DFT results

Sr2SiS4 [Ama2] | DFT-PBE | magnetic moment per atom: 0.00 μ_B/atom
CaO2 [Pna21, no. 33] | the Bethe-Salpeter equation (on r2SCAN's bands) | BSE binding energy of the lowest singlet exciton: 2.419 eV | E(first bright exciton) − E(S1): 1535 meV | splitting between the lowest singlet and the first non-dark singlet: 17 meV | total oscillator strength of the first bright excitonic transition: 0.27 per nm³ | lowest bright exciton oscillator strength for optimally polarised light: 0.8 per nm³ | ΔEST: 1062.5 meV
Sn2NiMgLi4 [Pmm2, no. 25] | DFT-r2SCAN | magnetic moment per atom: 0.00 μ_B/atom
Ca2Sb [I4/mmm] | DFT-PBE | magnetic moment per atom: 0.00 μ_B/atom
TiSeI [P3m1, no. 156] | r2SCAN+rVV10 | E_form: -1.09 eV atom⁻¹
Sn2NiNa2O6 [C2/m, no. 12] | r2SCAN+U | calculated electronic band gap: 2.69 eV
NH4FeF3 [P-4m2, no. 115] | r2SCAN+rVV10 | density ρ: 3.07 g/cc | E_coh per atom: 3.87 eV atom⁻¹
MnReSi [Pnma, no. 62] | PBEsol with spin-orbit coupling, self-consistent | self-consistent PBEsol magnetocrystalline anisotropy constant K: 6.67 MJ/m³ | MCA energy per magnetic atom in PBEsol with self-consistent spin-orbit coupling: 1.725 meV